DFT results

r2SCAN+rVV10 and r2SCAN run on AgGaP2S6 (C2) finished: 11 component of the elastic stiffness tensor in Voigt notation = 115 GPa, 12 component of the elastic stiffness tensor in Voigt notation = 43.8 GPa, 13 component of the elastic stiffness tensor in Voigt notation = 5.8 GPa, 22 component of the elastic stiffness tensor in Voigt notation = 117 GPa, 23 component of the elastic stiffness tensor in Voigt notation = 6.5 GPa, 33 component of the elastic stiffness tensor in Voigt notation = 35.7 GPa
r2SCAN+U and HSE06 run on cubic Cr3B7O13Cl boracite finished: 11 component of the elastic stiffness tensor in Voigt notation = 348 GPa, 12 component of the elastic stiffness tensor in Voigt notation = 83.2 GPa, 44 component of the elastic stiffness tensor in Voigt notation = 86.1 GPa
r2SCAN+rVV10 and r2SCAN run on SbAsP2 (Cm) finished: 44 component of the elastic stiffness tensor in Voigt notation = 51.5 GPa, 55 component of the elastic stiffness tensor in Voigt notation = 9.9 GPa, 66 component of the elastic stiffness tensor in Voigt notation = 16.5 GPa, 15 component of the elastic stiffness tensor in Voigt notation = -2.6 GPa, 25 component of the elastic stiffness tensor in Voigt notation = -2.5 GPa, 35 component of the elastic stiffness tensor in Voigt notation = 2.9 GPa
r2SCAN+rVV10 and r2SCAN run on BiAsTeSe2 (R3m) finished: 11 component of the elastic stiffness tensor in Voigt notation = 94.3 GPa, 12 component of the elastic stiffness tensor in Voigt notation = 23.7 GPa, 13 component of the elastic stiffness tensor in Voigt notation = 20.0 GPa, 33 component of the elastic stiffness tensor in Voigt notation = 35.7 GPa, 44 component of the elastic stiffness tensor in Voigt notation = 18.1 GPa, 14 component of the elastic stiffness tensor in Voigt notation = -9.6 GPa
r2SCAN+rVV10 and r2SCAN run on Al4(P2S6)3 (C2) finished: 44 component of the elastic stiffness tensor in Voigt notation = 7.2 GPa, 55 component of the elastic stiffness tensor in Voigt notation = 8.3 GPa, 66 component of the elastic stiffness tensor in Voigt notation = 47.2 GPa, 15 component of the elastic stiffness tensor in Voigt notation = 1.6 GPa, 25 component of the elastic stiffness tensor in Voigt notation = -1.9 GPa, 35 component of the elastic stiffness tensor in Voigt notation = 0.1 GPa
DFT (r2SCAN) run on Pr2Be2GeO7 (P-42_1m) finished: 11 component of the elastic stiffness tensor in Voigt notation = 275 GPa, 12 component of the elastic stiffness tensor in Voigt notation = 116 GPa, 13 component of the elastic stiffness tensor in Voigt notation = 96.9 GPa, 33 component of the elastic stiffness tensor in Voigt notation = 249 GPa, 44 component of the elastic stiffness tensor in Voigt notation = 78.2 GPa, 66 component of the elastic stiffness tensor in Voigt notation = 89.9 GPa
r2SCAN+rVV10 and r2SCAN run on orthorhombic LiInSe2 finished: 44 component of the elastic stiffness tensor in Voigt notation = 13.3 GPa, 55 component of the elastic stiffness tensor in Voigt notation = 11.9 GPa, 66 component of the elastic stiffness tensor in Voigt notation = 14.5 GPa
r2SCAN+rVV10 and r2SCAN run on HgZnTe2 (Pmc2_1) finished: 11 component of the elastic stiffness tensor in Voigt notation = 70.6 GPa, 12 component of the elastic stiffness tensor in Voigt notation = 37.6 GPa, 13 component of the elastic stiffness tensor in Voigt notation = 28.6 GPa, 22 component of the elastic stiffness tensor in Voigt notation = 72.5 GPa, 23 component of the elastic stiffness tensor in Voigt notation = 30.2 GPa, 33 component of the elastic stiffness tensor in Voigt notation = 89.8 GPa
DFT (r2SCAN) run on α-Na2S2 (P-62m) finished: 11 component of the elastic stiffness tensor in Voigt notation = 54.6 GPa, 12 component of the elastic stiffness tensor in Voigt notation = 21.7 GPa, 13 component of the elastic stiffness tensor in Voigt notation = 11.3 GPa, 33 component of the elastic stiffness tensor in Voigt notation = 69.8 GPa, 44 component of the elastic stiffness tensor in Voigt notation = 10.2 GPa
DFT (r2SCAN) run on GaAlAsP (R3m) finished: 11 component of the elastic stiffness tensor in Voigt notation = 156 GPa, 12 component of the elastic stiffness tensor in Voigt notation = 47.2 GPa, 13 component of the elastic stiffness tensor in Voigt notation = 38.3 GPa, 33 component of the elastic stiffness tensor in Voigt notation = 168 GPa, 44 component of the elastic stiffness tensor in Voigt notation = 44.1 GPa, 14 component of the elastic stiffness tensor in Voigt notation = -13.6 GPa
r2SCAN+rVV10 and r2SCAN run on KSe3 (C2) finished: 46 component of the elastic stiffness tensor in Voigt notation = -1.3 GPa
r2SCAN+rVV10 and r2SCAN run on SnSbBS4 (P2_1) finished: 44 component of the elastic stiffness tensor in Voigt notation = 4.2 GPa, 55 component of the elastic stiffness tensor in Voigt notation = 11.9 GPa, 66 component of the elastic stiffness tensor in Voigt notation = 9.6 GPa, 15 component of the elastic stiffness tensor in Voigt notation = -4.1 GPa, 25 component of the elastic stiffness tensor in Voigt notation = -0.6 GPa, 35 component of the elastic stiffness tensor in Voigt notation = 3.5 GPa